Calculations on CuCd3Os4O13F (Cm) with r2SCAN+U yield a mean atomic volume of 11.9 Å³ per atom. With r2SCAN+rVV10, we obtain for BeAl2Sn2N4 (Pmc2_1) a mean atomic volume of 12.8 Å³ per atom. With DFT (r2SCAN), we obtain for Ba3Y2P4 (I4/mmm) a mean atomic volume of 29.7 Å³ per atom. With r2SCAN+rVV10, we obtain for TaNF2 (Imma) a mean atomic volume of 11.8 Å³ per atom. With DFT (r2SCAN), we obtain for Cr3Mn3In2 (P-4m2) a mean atomic volume of 16.6 Å³ per atom. With DFT (r2SCAN), we obtain for Nb3SiC (Cmcm) a mean atomic volume of 14.4 Å³ per atom. With r2SCAN+rVV10, we obtain for GaTiSbO6 (P21/c) a mean atomic volume of 10.4 Å³ per atom. With DFT (r2SCAN), we obtain for DyPtAu (I4mm) a mean atomic volume of 19.9 Å³ per atom. With r2SCAN+rVV10, we obtain for ScNiAg3Bi3 (P3m1) (no spin) a mean atomic volume of 22.6 Å³ per atom. Calculations on Ti3MnRu2O (Fd-3m) with DFT (r2SCAN) yield a mean atomic volume of 13.3 Å³ per atom. Calculations on ZnCoSe2 (P-4m2) with r2SCAN+rVV10 yield a mean atomic volume of 21.7 Å³ per atom. With DFT (r2SCAN), we obtain for Co7Si (Fm-3m) a mean atomic volume of 10.8 Å³ per atom. Calculations on Cu2Be7O9 (P-4b2) with r2SCAN+U yield a mean atomic volume of 7.4 Å³ per atom. Calculations on Mn7Ir4Ga (I-4m2) with DFT (r2SCAN) yield a mean atomic volume of 13.9 Å³ per atom. With DFT (r2SCAN), we obtain for Ga5TiO4 (P6_3/mmc) a mean atomic volume of 13.1 Å³ per atom. Calculations on HfTaN3 (Pnma) with DFT (r2SCAN) yield a mean atomic volume of 11.4 Å³ per atom.